r²SCAN run on Ru2ZnSi (space group #63) finished: field gradient Vzz (Ru) = 1.65 ×10²¹ V/m², field gradient's asymmetry (Ru) = 0.83, quadrupole coupling size (Ru) = 18.4 MHz, highest NQR line (Ru) = 5.00 MHz, field gradient Vzz (Zn) = -2.55 ×10²¹ V/m², field gradient's asymmetry (Zn) = 0.08